First-principles data

formula	symmetry	system	functional	remark	result
monoclinic ZrO2	P21/c	Ga on Zr's site next to a vacancy of O, charge -3, on the O site with 3 Zr at 2.05 to 2.16 Å, atom: O with 1 Ga at 1.89 Å and 2 Zr at 2.07 to 2.16 Å, 1.9 Å from the defect	PBEsol ΔSCF on r²SCAN geometries	such values missed their lab check	core-level O 1s binding-energy shift (relative to the same site in the perfect crystal) -0.46 eV; core-level O 1s binding-energy shift (relative to the mean over O's sites in the perfect crystal) -0.68 eV
a-Al2O3 on a-In3GaZn2O8	-	O atom (bonded to 1 N at 1.42 Å and 2 In at 2.17 to 2.23 Å; bonded to the added N; 6.9 Å into the amorphous In3GaZn2O8 from the other interface) at an O vacancy with added N (charge +4; spin moment 1 μB; 6.9 Å into the amorphous In3GaZn2O8 from the interface) in a stack	r²SCAN ΔSCF on HSE06 geometries	atoms' shifts narrowly missed their lab check; one small model of the interface; the mean of any spin-split line; includes a wider rearrangement of the stack; an unsure alignment; atoms move off their sites	core-level O 1s binding-energy shift (relative to the same atom without the defect) 3.39 eV
a-HfO2 on a-InGa3Zn2O8	-	O atom (bonded to 3 Hf at 2.01 to 2.16 Å; 5.9 Å into the amorphous HfO2 from the interface) in a stack	r²SCAN ΔSCF on HSE06 geometries	atoms' shifts narrowly missed their lab check; one small model of the interface	core-level O 1s binding-energy shift (relative to the mean line inside the amorphous HfO2) 0.36 eV
gallium zinc oxide (amorphous, 2 Ga per 1 Zn)	-	O atom (of a hydroxyl; neighbours Ga at 1.85 Å (which has 4 O), Ga at 1.87 Å (4 O); H at 1.053 Å; 1.05 Å from the defect) at interstitial H (charge +1; as a hydroxyl; nearest metals Ga at 2.2 Å, Ga at 2.4 Å, Ga at 2.6 Å, Ga at 3.1 Å and Zn at 3.3 Å)	r²SCAN ΔSCF	a learned potential made the glass; without the cell's charged background, about 0.2 eV higher per unit of positive charge	core-level O 1s binding-energy shift (relative to its element's mean in the defect-free film) 1.14 eV
HfSiO4	I4_1/amd, tetragonal	F–Si complex (FO–SiHf), charge -1, atom: O with 2 Si at 1.63 to 1.90 Å and 1 Hf at 2.23 Å, 1.9 Å from the defect	PBEsol ΔSCF on r²SCAN geometries	such values missed their lab check	core-level O 1s binding-energy shift (relative to the perfect crystal) -0.33 eV
α-Al2O3	R-3c, rhombohedral	Si–O complex (Si_Al–O_i), charge -3, atom: O with 4 Al at 1.77 to 2.02 Å and 3 O at 2.15 to 2.30 Å, part of the defect	PBEsol ΔSCF on r²SCAN geometries	such values missed their lab check	core-level O 1s binding-energy shift (relative to the perfect crystal) -2.45 eV
a-HfO2 on a-In3GaZn2O8	-	O atom (bonded to 1 Ga at 1.87 Å and 2 In at 2.07 to 2.22 Å; 3.4 Å from the defect's centre; 3.1 Å into the amorphous In3GaZn2O8 from the interface) at an O vacancy with added 2 H (charge +2; 1.3 Å into the amorphous In3GaZn2O8 from the interface) in a stack	HSE06 ΔSCF	atoms' shifts narrowly missed their lab check; one small model of the interface	core-level O 1s binding-energy shift (relative to the mean line inside the amorphous In3GaZn2O8 without the defect) 0.22 eV
Ga2O3 in the amorphous phase	-	random atom, defectless	LAK ΔSCF on r²SCAN geometries	not checked against measurements; a learned potential made the glass	core-level O 1s binding-energy shift (relative to its element's mean in the defect-free film, mean over 64 sites) -0.04 eV; core-level O 1s binding-energy shift (relative to its element's mean in the defect-free film, lowest of 64 sites) -1.10 eV; core-level O 1s binding-energy shift (relative to its element's mean in the defect-free film, highest of 64 sites) 0.95 eV; scatter (1σ) of the core-level O 1s binding-energy shift (over 64 sites) 0.49 eV; core-level O 1s binding-energy shift (relative to its element's mean in the defect-free film, mean over the 3 sites where it's bonded to 2 Ga) -0.74 eV; core-level O 1s binding-energy shift (relative to its element's mean in the defect-free film, mean over the 56 sites where it's bonded to 3 Ga) -0.01 eV
amorphous In-Ga-Zn oxide (In:Ga:Zn = 2:1:2)	-	O atom (neighbours Zn at 1.96 Å (which has 4 O), Ga at 2.04 Å (5 O), In at 2.11 Å (6 O), Zn at 2.24 Å (5 O); 3.94 Å from the defect) at an O vacancy holding two H (charge 0; as two H on metals; the missing O was bonded to 2 In and 1 Zn; nearest metals Zn at 2.0 Å, In at 2.1 Å, Zn at 2.9 Å, In at 3.1 Å and Zn at 3.4 Å)	LAK ΔSCF on r²SCAN geometries	not checked against measurements; a learned potential made the glass; includes a lasting rearrangement of the glass	core-level O 1s binding-energy shift (relative to its element's mean in the defect-free film) -0.39 eV
gallium zinc oxide (amorphous, 1 Ga per 5 Zn)	-	O atom (neighbours Zn at 1.97 Å (which has 4 O), Zn at 1.97 Å (5 O), Zn at 1.98 Å (4 O), Zn at 2.05 Å (5 O); 2.53 Å from the defect) at interstitial H (charge -1; as H on metal; nearest metals Zn at 1.6 Å, Zn at 1.7 Å, Zn at 2.7 Å, Zn at 2.9 Å and Zn at 3.0 Å)	r²SCAN ΔSCF	not checked against measurements; a learned potential made the glass; usually not the lowest form at this charge; includes a lasting rearrangement of the glass; without the cell's charged background, about 0.2 eV higher per unit of positive charge	core-level O 1s binding-energy shift (relative to its element's mean in the defect-free film) -0.97 eV
a-SiO2 on a-InGaZnO4	-	O atom (bonded to 2 O at 1.40 to 1.41 Å with an angle of 107°; bonded to the added O; 6.2 Å into the amorphous InGaZnO4 from the other interface) at interstitial O (charge +2; 6.2 Å into the amorphous InGaZnO4 from the interface) in a stack	HSE06 ΔSCF	atoms' shifts narrowly missed their lab check; one small model of the interface; includes a wider rearrangement of the stack; an unsure alignment; atoms move off their sites	core-level O 1s binding-energy shift (relative to the mean line inside the amorphous InGaZnO4 without the defect) 5.14 eV
4H-SiC with SiO2 films on its polar faces (model 3)	-	O atom (bonded to 2 Si at 1.64 to 1.66 Å with an angle of 135°; 2.6 Å from the defect's centre; 1.7 Å into the amorphous SiO2 from the interface at the C face (000-1) of 4H-SiC) at an O vacancy (charge 0; 1.7 Å into the amorphous SiO2 from the interface at the C face (000-1) of 4H-SiC) in a stack	HSE06 ΔSCF	atoms' shifts narrowly missed their lab check; one small model of the interface	core-level O 1s binding-energy shift (relative to the mean line inside the amorphous SiO2 without the defect) -0.76 eV
Ti3AlC(001)/m-HfO2(001)/Ti3AlC(001) MIM structure	-	O atom (bonded to 3 Hf at 2.06 to 2.36 Å and 1 Ti at 2.26 Å; 3.9 Å from the defect's centre; 3.1 Å into the monoclinic HfO2(001) from the electrode's outer plane) at Cl on C's site (0.8 Å into the electrode from the electrode's outer plane) in a stack	LAK ΔSCF on r²SCAN geometries	atoms' shifts narrowly missed their lab check; one small model of the interface; includes a wider rearrangement of the stack; the stack's own moments are left out; the shift's zero is unsure by a few tenths of an eV	core-level O 1s binding-energy shift (relative to the mean line 3 to 5.5 Å from the metal in the monoclinic HfO2(001) without the defect) -0.15 eV
amorphous In-Ga-Zn oxide (In:Ga:Zn = 1:3:2)	-	O atom (neighbours Ga at 1.87 Å (which has 4 O), Zn at 1.88 Å (3 O), In at 2.07 Å (5 O); 3.83 Å from the defect) at an O vacancy (charge 0; the missing O was bonded to 2 In, 1 Ga and 1 Zn; nearest metals In at 1.8 Å, Zn at 1.9 Å, In at 2.3 Å, Zn at 3.2 Å and Ga at 3.2 Å)	HSE06 ΔSCF on r²SCAN geometries	not checked against measurements; a learned potential made the glass; includes a lasting rearrangement of the glass	core-level O 1s binding-energy shift (relative to its element's mean in the defect-free film) -0.36 eV
amorphous indium gallium zinc oxide with an atomic ratio of In:Ga:Zn = 5:1:3	-	O atom (neighbours Zn at 1.97 Å (which has 5 O), In at 2.12 Å (5 O), In at 2.14 Å (5 O), Zn at 2.27 Å (5 O)), sample 6, generated by quenching, no defect introduced	r²SCAN ΔSCF	not checked against measurements; a learned potential made the glass	core-level O 1s binding-energy shift (relative to its element's mean in the defect-free film) -0.19 eV
HfZrO4	Pc	N on O's site next to Ta on Hf's site, polar orthorhombic phase, Hf and Zr in alternate (001) planes, charge +2, on the O site with 2 Hf at 2.04 to 2.13 Å and 1 Zr at 2.17 Å, atom: O with 1 N at 1.55 Å, 1 Ta at 1.97 Å and 1 Zr at 2.23 Å, 1.5 Å from the defect	r²SCAN ΔSCF	such values missed their lab check	core-level O 1s binding-energy shift (relative to the same site in the perfect crystal) 2.43 eV; core-level O 1s binding-energy shift (relative to the mean over O's sites in the perfect crystal) 2.21 eV; initial-state part of the O 1s shift (relative to the same site in the perfect crystal) 2.61 eV; final-state (screening) part of the O 1s shift (relative to the same site in the perfect crystal) -0.18 eV
Al2O3 film on (0001)-oriented 4H-SiC	-	O atom (bonded to 4 Al at 1.86 to 2.18 Å; 4.3 Å from the defect's centre; 3.1 Å into the amorphous Al2O3 from the interface at the Si face (0001) of 4H-SiC) at an O vacancy (charge 0; 5.3 Å into the amorphous Al2O3 from the interface at the C face (000-1) of 4H-SiC) in a stack	r²SCAN ΔSCF on HSE06 geometries	atoms' shifts narrowly missed their lab check; one small model of the interface	core-level O 1s binding-energy shift (relative to the mean line inside the amorphous Al2O3 without the defect) -0.36 eV
a-Al2O3 on a-InGaZn4O7	-	O atom (bonded to 1 H at 0.97 Å, 2 Zn at 1.99 to 2.05 Å and 1 In at 2.22 Å; bonded to the added H; 6.7 Å into the amorphous InGaZn4O7 from the other interface) at interstitial H (charge +1; 6.9 Å into the amorphous InGaZn4O7 from the interface) in a stack	r²SCAN ΔSCF on HSE06 geometries	atoms' shifts narrowly missed their lab check; one small model of the interface; atoms move off their sites	core-level O 1s binding-energy shift (relative to the mean line inside the amorphous InGaZn4O7 without the defect) 1.66 eV
a-Al2O3 on a-SiO2	-	O atom (bonded to 1 Si at 1.60 Å and 1 Al at 1.76 Å with an angle of 131°; 5.1 Å from the defect's centre; 0.5 Å into the amorphous Al2O3 from the interface) at an O vacancy (charge 0; 2.6 Å into the amorphous Al2O3 from the interface) in a stack	PBEsol ΔSCF on HSE06 geometries	atoms' shifts narrowly missed their lab check; one small model of the interface	core-level O 1s binding-energy shift (relative to the mean line inside the amorphous Al2O3 without the defect) -0.52 eV; initial-state part of the O 1s shift (relative to the mean line inside the amorphous Al2O3 without the defect) -0.67 eV; final-state (screening) part of the O 1s shift (relative to the mean line inside the amorphous Al2O3 without the defect) 0.15 eV
amorphous indium gallium zinc oxide with an atomic ratio of In:Ga:Zn = 2:3:1	-	O atom (neighbours Ga at 1.93 Å (which has 5 O), Zn at 1.98 Å (4 O), In at 2.14 Å (6 O); 3.54 Å from the defect) at an O vacancy with one H 2.0 Å away (charge -1; as H on metal; the missing O was bonded to 1 In and 2 Ga; the metals nearest to the vacant site are In at 1.5 Å, Ga at 2.0 Å, Ga at 2.6 Å, Zn at 3.3 Å and Ga at 3.4 Å)	LAK ΔSCF on r²SCAN geometries	not checked against measurements; a learned potential made the glass; it may ionize in a larger cell; metals trap two of the electrons, and in HSE06 such forms are almost never as stable as charge +1; without the cell's charged background, about 0.2 eV higher per unit of positive charge	core-level O 1s binding-energy shift (relative to its element's mean in the defect-free film) -0.23 eV
clean anatase TiO2(101)	-	O atom (bonded to H and O, and to Ti of the surface; donating an H bond to O) of intact adsorbed H2O2, at a coverage of 0.86/nm²	r²SCAN ΔSCF on r²SCAN+rVV10 geometries	not checked against measurements; less sure, as electrons probably drifted into a level that the hole pulls down	core-level O 1s binding-energy shift (relative to O bonded to H and O in gaseous H2O2) -1.00 eV; final-state (screening) part of the O 1s shift (relative to O bonded to H and O in gaseous H2O2) -2.27 eV
clean Mo(110)	-	O atom (bonded to C and Si) of intact adsorbed SiPh(OMe)3, at a coverage of 0.65/nm²	PBEsol ΔSCF on r²SCAN+rVV10 geometries	not checked against measurements; the hole is probably overscreened in this small cell; a charge-transfer final state, so the main line may lie higher	core-level O 1s binding-energy shift (relative to O bonded to C and Si in gaseous SiPh(OMe)3, after adding the adsorbate-free surface's work function) 0.01 eV
HfO2/SiO2/Si(001)	-	O atom (bonded to 3 Hf at 2.04 to 2.18 Å; 2.2 Å from the defect's centre; 2.9 Å into the amorphous HfO2 from the SiO2/HfO2 interface nearest the channel's upper face) at an O vacancy (charge +2; 1.1 Å into the amorphous HfO2 from the SiO2/HfO2 interface nearest the channel's upper face) in a stack	HSE06 ΔSCF	atoms' shifts narrowly missed their lab check; one small model of the interface; includes a wider rearrangement of the stack; a final state kept from drawing electrons into an empty level; includes this model's interface dipole	core-level O 1s binding-energy shift (relative to the mean line inside the amorphous SiO2 on the channel's upper face without the defect) -0.76 eV
amorphous indium gallium zinc oxide with an atomic ratio of In:Ga:Zn = 3:1:2	-	O atom (of a hydroxyl; neighbours Ga at 1.90 Å (which has 4 O), Zn at 2.20 Å (4 O), In at 2.34 Å (6 O); H at 0.979 Å; 0.98 Å from the defect) at two interstitial H from a split H2 (charge 0; as one H on metal and a hydroxyl; the metals nearest to either H are Zn at 1.6 Å, Zn at 1.9 Å, Ga at 2.3 Å, Zn at 2.5 Å and In at 2.7 Å)	HSE06 ΔSCF on r²SCAN geometries	a learned potential made the glass; includes a lasting rearrangement of the glass	core-level O 1s binding-energy shift (relative to its element's mean in the defect-free film) 2.50 eV